First-principles data

diffusion of the interstitial N along the Σ3 (111)[1-10] symmetric tilt grain boundary in CsCl-type IrAl by RPBE (remark: not checked against measurements) -> defect formation energy at the boundary minus that of the same defect in bulk IrAl -2.22 eV